Computed values

According to r2SCAN+rVV10, MoRu2 (C2/m, monoclinic) (+3% strain applied along the [100] axis) has a D(E) averaged from about 0.2 eV below to about 0.2 eV above EF of 0.797 states/eV per atom.
At the EAM (force field) level, Mo4Ag (I4/m) shows a C44 of 100.5 GPa, a Hill-averaged Poisson ratio of 0.280, a polycrystalline P-wave velocity of 5.659 km/s, a transverse wave speed cT in a polycrystalline solid of 3.130 km/s and a θD from the mean sound velocity of 410.6 K.
According to LDA, LaYMn2Al6 (Fm-3m) has a calculated Eg of 0.00 eV.
At the RPA@r2SCAN level, MgGa2HfN4 (P2/m, monoclinic) shows a formation energy of -0.84 eV/atom.
At the r2SCAN+rVV10 level, WTa2S2Se2Te2 (P3m1, trigonal) shows a calculated Eg of 0.00 eV.
According to SevenNet-l3i5 (machine-learned potential), SrEuAu4Sn4 (P4mm, tetragonal) has an average volume per atom of 25.9 Å3/atom.
According to PBEsol, Ba3Mg2Cu2As4 (P-3m1, trigonal) (+2% strain applied along the [11-20] axis) (remark: doubtful: the gap is so narrow that the bands may be inverted) has a harmonic average of the effective mass of holes over crystal directions of 0.130 mₑ.
At the rev-vdW-DF2 level, InAs7O12 (P1, triclinic) shows a formation energy of -1.27 eV/atom.
At the rVV10 level, Nb5Te2 (I4/mmm) shows a lowest Γ-point phonon frequency excluding acoustic modes (imaginary reported as negative) of 21.56 1/cm.
At the DD-RSH-CAM level, GaAlPAs (Pmm2, orthorhombic) (+2.25% biaxial strain parallel to (100), zero out-of-plane strain) shows a calculated smallest valence-to-conduction band gap at the same k-point of 2.025 eV.
According to M11, HgZn5S5Se (P3m1, trigonal) (-2.4% strain applied along the [0001] axis) has a calculated Eg of 6.77 eV.
According to revTPSS, NaCuBi2O2S2 (P-4m2, tetragonal) has a median optical transition energy of 4.305 eV.
According to r2SCAN+rVV10, Ba2HgMoO6 (Fm-3m, cubic) has a formation energy of -2.34 eV/atom.
According to LDA, ordered Mg0.5Cd0.5S (P3m1, trigonal) has an average volume per atom of 23.2 Å3/atom.
According to PBEsol+DMFT, antiperovskite FeCo3N (+1.2% strain applied along the [110] axis) has a largest local d moment surviving at long times in the paramagnet of 2.817 μB and a highest instantaneous on-site magnetic moment of the d electrons of 2.937 μB.
At the PET-OMat-S+D3(BJ) (machine-learned potential) level, AgCdPS4 (I-4) shows a formation energy of -0.39 eV/atom.